First-principles data

crystal	space group	system	method	remark	result
Mo2Si3C5	Imm2	(010) surface, 7.6 Å film	PET-MAD-S 1.6 (machine-learned potential)	-	surface energy γ 1.76 J m⁻²
CaRh<sub>4</sub>P<sub>3</sub>	P4/mmm, No. 123	neutral P-site vacancy (V<sub>P</sub>) (8-fold site), 32-atom cell, from the pure elements	SCAN+rVV10	doubtful: it includes the strain energy of another functional's geometry	E<sub>form</sub> 3.38 eV